Simulation summary

AlIn<sub>2</sub>N<sub>4</sub>Y in P3m1; PET-MAD-S 1.6 (machine-learned potential); V/N 14.9 Å³ per atom